Simulation summary

1. cubic Ba2 Nb1 O6 Y1 (Fm-3m), +1.5% isotropic strain within the (110) plane: r2SCAN low-frequency dielectric constant 68; vs observed: unstrained Ba2 Nb1 O6 Y1 (Fm-3m): static permittivity = 33 (at 1 MHz)